Calculated properties

UZr2N3 (Pnma) by r2SCAN => maximum local magnetic moment 1.05 μB, μ_0M_s 0.00 T, magnitude of the spin polarisation P at the Fermi energy 0.00 %, E(lowest non-FM order) − E(FM) -16 meV per magnetic atom
double perovskite Sr2FeNbO6 (I4/m) by r²SCAN+U => maximum local magnetic moment 4.02 μB, μ_0M_s 0.00 T, E(lowest non-FM order) − E(FM) -26 meV per magnetic atom